monoclinic HfO$_{2}$ (P2$_{1}$/c, no. 14), complex formed by Mg replacing Hf and N replacing O, charge 0, spin 1/2, on the O site with 3 Hf at a mean 2.08 Å, about C1 symmetry, nucleus: O with 3 Hf at 2.03 to 2.12 Å, 2.63 Å from the atom with the most spin by HSE06 → ¹⁷O principal hyperfine coupling constant (smallest in magnitude) -7.77 MHz, ¹⁷O HFC principal value A$_{ii}$ (second largest in magnitude) -7.89 MHz, principal component of A(¹⁷O) with the largest absolute value -26.6 MHz, core-polarization contribution to the ¹⁷O isotropic hyperfine coupling constant 4.97 MHz
acid attack by aqueous H$_{3}$O⁺ on the silicon nitride model cluster Si(NH$_{2}$)$_{2}$(OH)-NHSiH$_{3}$ with hydrolysis of its Si–N bond, plus 2 explicit H2O, etchant conc. 1 M, proceeding associatively on a path other than the lowest found by ωB97M-V/C-PCM//B3LYP-D4 (remark: this method missed its lab check; the vibrations don't confirm a saddle; ωB97M-V's Si-N barriers are far below those from measured etch rates) → activation free energy at 25 °C (largest rise from the reactants or any earlier minimum) 75.9 kJ/mol
palladium cluster containing 6 atoms, supported on rhodium(111), lowest-energy structure found, unreacted with the surface by r²SCAN+rVV10 (remark: this method missed its lab check; a larger cell may hold a lower, longer shape; the program warned about an electronic state; the slab's magnetism may be an artefact) → E$_{b}$/n relative to isolated adatoms (positive = attractive) 0.45 eV, adatom detachment energy (one atom, final state an isolated adatom) 0.73 eV, E$_{bind}$ per atom, free-atom reference (positive = stable) 4.16 eV, ΔE of fission into supported clusters of size 4 and 2 1.08 eV, ΔE of fission into supported clusters of size 3 and 3 1.11 eV
the gas-phase protolysis TaHF4 + H2 → TaH2F3 + HF by ωB97M-V//ωB97X-D3(BJ) → Eckart κ(T) for the highest transition state at T = 100 °C 1, Eckart κ(T) for the highest transition state at T = 200 °C 1, Eckart κ(T) for the highest transition state at T = 300 °C 1, Eckart κ(T) for the highest transition state at T = 400 °C 1
tetragonal P42/nmc HfO$_{2}$ with Sc substituting 6.25% of the cation sites and charge-compensating vacancies on 1.56% of the O sites, on a (111) polar-phase template at -2% epitaxial strain, in its own energetically favored orientation, one Hf$_{30}$Sc$_{2}$O$_{63}$ quasirandom configuration by r²SCAN+rVV10 (remark: the tetragonal cell is distorted, and is tetragonal only on average) → mean biaxial stress (tension positive) -0.3 GPa
a-In–Ga–Zn–O with cation ratio In:Ga:Zn = 10:1:1, O atom (bonded to 3 In and 1 Zn at 1.97 to 2.34 Å), quenched sample no. 6, free of defects by HSE06 on r²SCAN geometries (remark: such values missed their lab check; a learned potential made the glass; the sign means little, as η is near 1) → nuclear quadrupole coupling constant C_Q of ¹⁷O -1.90 MHz
hydroxylated hexagonal La2O3(0001), with 10.0 OH per nm², Cl atom (bonded to La of the surface; accepting 4 H bonds from O; one of 2 alike) of reacted SiH2Cl2 (split into SiH2 (on O) and 2 × Cl (on La)), coverage 0.83 per nm² by HSE06 ΔSCF on r²SCAN+rVV10 geometries (remark: its lab check passed, but had no case like this; one of several forms of this termination; the surface is metastable, as it has a lower form; other products may be lower; a little less sure, as it converged slowly) → Cl 2p3/2 core-level binding energy (CLBE, from the surface's pre-adsorption vacuum level, aligned to one measured peak) 201.81 eV
zinc-blende GaAs (F$\bar{4}$3m, no. 216), complex formed by As on the Ga site and a H interstitial defect, charge 0, spin 1/2, about C3v symmetry, nucleus: As with 3 Ga at 2.43 Å, 4.06 Å from the atom with the most spin by HSE06 (remark: this charge is never the stable one; the isotropic part lacks core polarization; in a test radical the isotropic part was over 25% off the all-electron value) → principal HFCC A(⁷⁵As), smallest in magnitude 96.3 MHz, ⁷⁵As hyperfine principal component A$_{2}$ (ordered by magnitude) 96.3 MHz, principal HFCC A(⁷⁵As), greatest in magnitude 154 MHz
I-doped SnO$_{2}$ (P42/mnm, 2.08% of O sites substituted, 1.1×10²¹ cm⁻³), neutral dopants in periodic images, cell of undoped host at r2SCAN, C$_{s}$, no SOC by LAK on r²SCAN geometries (remark: not checked against measurements) → calculated band gap E$_{g}$ of the undoped host 2.197 eV
a-GaZnO (Ga:Zn = 1:1), O atom (bonded to 3 Ga; 3.76 Å from the defect) at an O vacancy (charge +2; the missing O was bonded to 1 Ga and 2 Zn; nearest metals Ga at 2.3 Å, Zn at 2.4 Å, Zn at 2.9 Å, Ga at 2.9 Å and Ga at 3.1 Å) by r²SCAN (remark: such values missed their lab check; a learned potential made the glass) → nuclear quadrupole coupling constant C_Q of ¹⁷O 6.36 MHz, asymmetry parameter of the nuclear quadrupole interaction 0.35
Si$_{3}$H$_{8}$* → SiH$_{3}$SiH$_{2}$SiH$_{2}$* + H* on tetragonal WSi$_{2}$(112), Si-terminated, 4.8 CH$_{3}$ nm⁻² precoverage, surface cell area 1.24 nm² by rev-vdW-DF2 → d(Si–H) at the transition state for the bond being cleaved 1.57 Å, ν$_{imag}$ of the transition state (magnitude, slab frozen) 14 1/cm, q$_{ads}$(TS), net Bader charge -0.01 e, ΔZPE‡ (forward) -0.02 eV
Si(100)-(2×1) with the dangling bond of every dimer atom saturated by one H, N atom (in C4H12N2Sb; bonded to 2 C and Sb; one of 2 alike) of the adsorbed product of the step Si-H* + Sb(NMe2)3 → Si-Sb(NMe2)2* + HNMe2, areal coverage of 0.85 per square nanometer by PBEsol ΔSCF on r²SCAN+rVV10 geometries (remark: its lab check passed, but had no case like this; the product may have lower forms; less sure, as electrons probably drifted into a level that the hole pulls down) → N 1s core-level binding energy (CLBE, from the surface's pre-adsorption vacuum level, aligned to one measured peak) 402.61 eV
unmodified silver (111), ordered monolayer of the sulfonic acid C8H18O3S (R-SO3H → RSO3* + ½ H2, R = octyl) by r²SCAN+rVV10 on rev-vdW-DF2 geometries (remark: not checked against measurements; a small difference, which magnifies errors) → differential reaction energy per molecule from 3.47 to 3.97 molecules/nm² (negative = favorable) -2.1 eV, differential reaction energy per molecule from 3.97 to 4.63 molecules/nm² (negative = favorable) -2.0 eV
amorphous In-Ga-Zn oxide (In:Ga:Zn = 5:1:6), In atom (with a share of the trapped electrons; neighbours O at 2.11, 2.14, 2.20 and 2.38 Å; nearest metal Ga at 2.75 Å; 5.27 Å from the defect) at interstitial H (charge -1; as a hydroxyl; nearest metals Zn at 2.4 Å, Zn at 2.4 Å, Zn at 2.4 Å, Ga at 2.6 Å and In at 2.7 Å) by r²SCAN (remark: such values missed their lab check, which had only other elements; a learned potential made the glass; it may ionize in a larger cell; metals trap two of the electrons, and in HSE06 such forms are almost never as stable as charge +1; includes a lasting rearrangement of the glass) → ¹¹⁵In quadrupolar coupling constant C_Q 73 MHz, asymmetry parameter of the nuclear quadrupole interaction 0.74
gas-phase dissociation Hf(NMe2)2(OEt)⁺ → Hf(NMe2)(OEt) + NMe2⁺ (rearranged) by ωB97M-V//ωB97X-D3(BJ) (remark: not checked against measurements) → E$_{diss}$ at 0 K 3.98 eV
antipolar Pbca-Hf$_{0.75}$Zr$_{0.25}$O$_{2}$ with 3.12% of the host cations replaced by strontium and 1.56% of the oxygen sites left vacant to compensate, fully relaxed, single Hf$_{23}$Zr$_{8}$SrO$_{63}$ SQS by r²SCAN (remark: not checked against measurements) → energy relative to the polar orthorhombic Pca2_1 phase -17.0 meV per formula unit
COOH adsorbed on Mo(110) precovered with 1.1 PhMe per nm², 1.75 nm² cell by optB88-vdW//rev-vdW-DF2 (remark: the same calculation in rev-vdW-DF2 missed its lab check on clean surfaces; the clean surface's cell may differ in width) → change in adsorbate binding energy from the clean surface (positive = weakened, negative = strengthened) -0.05 eV
(0001) surface of β-Si$_{3}$N$_{4}$ bearing 6.0 NH$_{2}$ and 6.0 NH per square nanometer, band of the free N-H stretch of hydrogen-bonded NH2 bonded to Hf and Si (the lower in wavenumber of 2 such; one mode per cell) at the reacting site after the step N-HfCl(NH2)2* + NH3 → N-Hf(NH2)3* + HCl (earlier: HfCl4 binds at N-H and loses Cl as HCl, then NH3 replaces the grafted group's Cl with NH2, releasing HCl (twice)), cell area 1.5 nm² by r²SCAN+rVV10 (remark: the product may have lower forms) → average bond length for the stretching mode 1.018 Å, longitudinal interatomic force constant (Cartesian IFC) of the bond 39.4 eV/Å²
interstitial F at the coincidence interface of Si-terminated NiSi2(111) with O-terminated α-quartz SiO2(0001), solute coverage 1 atom per 0.88 nm², 7:4 coincidence cell, 19.1° rotation, SiO$_{2}$ strained 2.4% and 2.4% by PBEsol (remark: the same calculation in r2SCAN missed its lab check; an idealized interface, with no sites tried inside the SiO2; the partner has distorted; the conductor would break within itself first; the bare oxygen-rich face may have a lower form) → change in Griffith work of interfacial separation per solute atom (Rice-Wang, negative if embrittling), solute on the NiSi$_{2}$ fracture surface -0.19 eV
a-GaZnO (Ga:Zn = 5:1), Ga atom (bonded to 5 O; 3.73 Å from the defect) at interstitial H (charge +1; as a hydroxyl; nearest metals Ga at 2.5 Å, Ga at 2.5 Å, Ga at 2.8 Å, Zn at 3.1 Å and Zn at 3.3 Å) by HSE06 on r²SCAN geometries (remark: such values missed their lab check; a learned potential made the glass; the sign means little, as η is near 1) → C_Q (e²qQ/h) of ⁷¹Ga -23.9 MHz
alpha-Al2O3 (R-3c), Pt on Al's site, net spin 1 μB at charge +2 and 0 μB at charge +1 by r²SCAN (remark: one charge would lose its carrier to a band) → generalised configuration coordinate offset ΔQ between the +2 and +1 charge states 0.73 amu^½ Å, max. atomic displacement, +2/+1 0.07 Å
bilayer of GaSe-type GaInS2 (S-In-Ga-S from the bottom) on SnS2 in AbC BaaB stacking, sites labeled bottom to top, uppercase for anions and lowercase for cations, strained to the same lattice parameter by HSE06-D3(BJ) on r²SCAN+rVV10 geometries (remark: not checked against measurements) → electrostatic potential jump from the vacuum below to the vacuum above 444.9 mV
zinc-blende GaP, Mo replacing Ga, total magnetization (μB): 2 for q = +1, 1 for q = 0 by r²SCAN (remark: such energies were too low in their lab check) → vertical PL energy, conduction band electron captured by the defect at q = +1 1.02 eV, vertical defect-to-conduction-band transition energy, initial charge 0 1.19 eV, vertical photoluminescence energy for hole capture at charge 0 0.66 eV, E$_{opt}$ (vertical), hole photoionization to the valence band from charge +1 0.82 eV
As$_{2}$Se$_{3}$ (amorphous), one CO2 molecule, most stable site in a single supercell, center 3.07 Å from the nearest unperturbed host atom, shortest guest–host distance d(O–Se) = 3.29 Å, static by r²SCAN+rVV10 (remark: a learned potential made the glass) → net AIM charge on the molecule -0.08 e, longest intramolecular bond length 1.171 Å, largest atomic displacement u$_{max}$ (glass atoms only) 0.34 Å, glass strain energy 0.04 eV